Calculated properties

Q: What does r²SCAN give for monoclinic Sr2MgAg3 [Cm]?
A: The mean Bader effective charge Q_B of Sr is 1.32 e, the mean Bader effective charge Q_B of Mg is 1.00 e and the mean Bader effective charge Q_B of Ag is -1.21 e.

Q: What does r²SCAN give for tetragonal Ni8As [I4/mmm]?
A: The mean Bader effective charge Q_B of Ni is 0.02 e and the mean Bader effective charge Q_B of As is -0.16 e.

Task: estimate the r²SCAN result for monoclinic FeCo3 [P2/m].
Answer: mean Bader effective charge Q_B of Fe 0.23 e and mean Bader effective charge Q_B of Co -0.08 e

Q: What does r²SCAN+rVV10 give for orthorhombic Ca5In2Bi6 [Pbam]?
A: The mean Bader effective charge Q_B of Ca is 1.39 e, the mean Bader effective charge Q_B of In is 0.12 e and the mean Bader effective charge Q_B of Bi is -1.20 e.

Q: What does r²SCAN give for tetragonal Mn2AgZn9 [P4/mmm]?
A: The mean Bader effective charge Q_B of Mn is 0.45 e, the mean Bader effective charge Q_B of Ag is -0.37 e and the mean Bader effective charge Q_B of Zn is -0.06 e.

Task: estimate the r²SCAN+rVV10 result for hexagonal Ba3AsN [P63/mmc].
Answer: mean Bader effective charge Q_B of Ba 1.23 e, mean Bader effective charge Q_B of As -1.93 e and mean Bader effective charge Q_B of N -1.77 e

Task: estimate the r²SCAN result for hexagonal NaCe3GeS7 [P63].
Answer: mean Bader effective charge Q_B of Na 0.82 e, mean Bader effective charge Q_B of Ce 1.92 e, mean Bader effective charge Q_B of Ge 1.44 e and mean Bader effective charge Q_B of S -1.15 e

Q: What does r²SCAN give for rhombohedral Sc3NiZn8 [R3m]?
A: The mean Bader effective charge Q_B of Sc is 1.48 e, the mean Bader effective charge Q_B of Ni is -0.41 e and the mean Bader effective charge Q_B of Zn is -0.50 e.